DFT results

- clean platinum (111) surface, reaction Ru(tmm)(CO)3 → Ru(tmm)(CO)2* + CO* (Ru(tmm)(CO)3 = tricarbonyl(trimethylenemethane)ruthenium) at a full inhibitor layer of pyridine (bound by pyridine → C5H4N* + ½ H2; 4.2 per nm²), less one molecule per cell,, in-plane cell area 1.67 nm²: r²SCAN+rVV10 (remark: the inhibitors move aside, over an unknown barrier) atoms-in-molecules (AIM) charge of the reacting Ru atom at the transition state 0.79 e, atoms-in-molecules (AIM) charge of the reacting C atom at the transition state 0.68 e
- clean ruthenium (0001) surface, reaction C2H5S* → C2H5* + S* at a full inhibitor layer of diethyl disulfide (bound by Et2S2 → 2 C2H5S*; 2.5 per nm²), in-plane cell area 1.57 nm²: r²SCAN+rVV10 atoms-in-molecules (AIM) charge of the reacting Ru atom at the transition state 0.10 e, atoms-in-molecules (AIM) charge of the reacting C atom at the transition state -0.14 e, atoms-in-molecules (AIM) charge of the reacting S atom at the transition state -0.42 e
- clean copper (111) surface, reaction Ru(tmm)(CO)3 → Ru(tmm)(CO)2* + CO* (Ru(tmm)(CO)3 = tricarbonyl(trimethylenemethane)ruthenium) at a full inhibitor layer of butanoic acid (bound by nPrCOOH → C4H7O2* + ½ H2; 6.1 per nm²), less one molecule per cell,, in-plane cell area 1.48 nm²: r²SCAN+rVV10 (remark: an unconfirmed saddle; the inhibitors move aside, over an unknown barrier) atoms-in-molecules (AIM) charge of the reacting Ru atom at the transition state 0.65 e, atoms-in-molecules (AIM) charge of the reacting C atom at the transition state 0.93 e
- hydroxylated monoclinic ZrO2(-111), with 4.5 bridging OH per nm², carrying the product of Ru(acac)2(CO)2 → Ru(acac)(CO)2* + acac*, reaction Ru(acac)(CO)2* + H2 → RuH(CO)2* + Hacac, in-plane cell area 1.33 nm²: r²SCAN+rVV10 (remark: the precursor's own reaction is doubtful) atoms-in-molecules (AIM) charge of the reacting Ru atom at the transition state 1.25 e
- pristine (100) surface of TiC, reaction Ru(dmbd)(CO)3 → Ru(dmbd)(CO)2* + CO* (Ru(dmbd)(CO)3 = tricarbonyl(2,3-dimethylbutadiene)ruthenium), in-plane cell area 1.21 nm²: r²SCAN+rVV10 atoms-in-molecules (AIM) charge of the reacting Ru atom at the transition state 0.74 e
- Cu2O(100) with 5.6 bridging OH per nm² (a model of copper's native oxide), carrying the product of O-H* + Ru(acac)2(CO)2 → O-Ru(acac)(CO)2* + Hacac, reaction Ru(acac)(CO)2* + H2 → RuH(CO)2* + Hacac, 1.43 nm² cell: r²SCAN+rVV10 (remark: the precursor's own reaction is doubtful; the reference surface relaxed to a lower form; the surface rearranged as it relaxed) atoms-in-molecules (AIM) charge of the reacting Ru atom at the transition state 1.20 e